VTiSr$_{2}$Te$_{6}$ (P-3m1)
functional: PBE
magnetic moment: 0.1 μ_B/atom

beta-Cu2P2O7 (C2/m), -1% biaxial strain in the (100) plane
functional: PBE+U+D3(BJ)
remark: not the ground state
magnetic moment: 0.2 μ_B/atom